the gas-phase reaction Hf(MeCp)2(CH3)2 + Si(OH)(CH3)(OSiH3)2 → Hf(OSi(CH3)(OSiH3)2)(MeCp)2(CH3) + CH4 (second reactant: a molecular model of a silanol beside a methyl; surface modeled: a low-k organosilicate) was studied in ωB97X-D3(BJ), where its Hf-O bond length in the first product (bond formed by the reaction) equals 1.98 Å, its Mayer bond order of the new Hf-O bond in the first product equals 0.89, its first product's Hirshfeld charge on hafnium equals 0.58 e, its length of the new hydrogen–carbon bond in the second reaction product equals 1.10 Å and its BO_Mayer(H–C) of the new bond in product 2 equals 1.00.
the second transition state in the aqueous cleavage of the Hf-O bond of Hf(OH)3-OHf(OH)3 (a cluster model of HfO2) by H3PO4 (4 further explicit waters, etchant at 1 mol/L, a path on which the metal first binds the new group; at this point: H transfer) was studied in B3LYP-D4/C-PCM, where its distance between the central Hf and the leaving O equals 2.362 Å and its imaginary frequency magnitude equals 622 1/cm.
Within ωB97X-D3(BJ), an intermediate of the gas-phase reaction Hf(CH3O)(MeCp)2(CH3) + HOSiH2OSiH2OH → Hf(OSiH2OSiH2OH)(CH3O)(MeCp)2 + CH4 (singlet, whose only reacting bonds are the old H-O and the new H-C, off the path; path: direct proton transfer from the second OH; second reactant: a molecular model of a pair of neighbouring silanols; surface modeled: silica) is found to have a distance between the Hf and O atoms that become bonded in the reaction of 4.01 Å, a bond order (Mayer) of the Hf–O bond formed on going from reactants to products of 0.03, a distance between the H and C atoms that become bonded in the reaction of 1.10 Å, a bond order (Mayer) of the H–C bond formed on going from reactants to products of 0.98, a distance between the H and O atoms that become bonded in the reaction of 3.27 Å and a bond order (Mayer) of the H–O bond formed on going from reactants to products of 0.00.
TS1 for Hf–O cleavage by HCl in the HfO2 cluster model Hf(OH)F2-OHf(OH)3 in aqueous solution (3 further explicit waters, etchant at 1 mol/L, its parts already together, a path on which the metal first binds the new group; at this point: Hf-Cl forms) was studied in B3LYP-D4/C-PCM, where its distance between the central Hf and the leaving O equals 2.107 Å, its imaginary frequency magnitude equals 67 1/cm, its Hf-Cl distance (forming bond) equals 3.400 Å and its ∠(forming bond, bond to LG) equals 75 degrees.